First-principles data

crystal & symmetry & functional & total magnetic moment per atom [Bohr magnetons per atom] \\
\hline
MnAg7 & I4/mmm & r2SCAN & 0.00 \\